DFT results

* SnGe, (100)-oriented slab, ~11 Å thick: DFT-PBE (remark: doubtful) near-Fermi-level density of states (DOS, window half-width ≈ 0.2 eV) 0.366 states/eV per atom
* MoTe2 [P21/m], sheet, 2 layers: PBE+D3(BJ) (remark: doubtful) near-Fermi-level density of states (DOS, window half-width ≈ 0.2 eV) 0.304 states/eV per atom
* NbMo2 [Fmmm], (100) surface, 4.8 Å film: DFT-PBEsol near-Fermi-level density of states (DOS, window half-width ≈ 0.2 eV) 1.349 states/eV per atom
* Ga2InAsSb2 [I-4m2]: PBE+D3 near-Fermi-level density of states (DOS, window half-width ≈ 0.2 eV) 0.380 states/eV per atom